| Compound | Symmetry | Theory | Result |
|---|---|---|---|
| Mn4Ni2GeSi | P-4m2 | r²SCAN | nickel site moment 0.06 Bohr magnetons |
| CaAgAl | P6̄m2, no. 187 | r²SCAN | minimum silver–aluminum bond distance d_min 2.68 Å; minimum calcium–aluminum bond distance d_min 3.25 Å |
| PdAuS₂ | R3̄m, no. 166 | r²SCAN | bulk modulus B 86 GPa |
| Cs2NaTlCl4 | P2/m | r2SCAN+rVV10 | splitting of the top two valence bands 1.05 eV |